Simulation summary

Crystal, Symmetry, System, Functional, Adsorption energy of whole CH4 in r2SCAN [eV]
Y₁₂Ni₆Ag, Im3̄, (110) slab, r²SCAN, -0.19
Y₂Rh₂Ga, Immm, (112) slab, r²SCAN, -0.24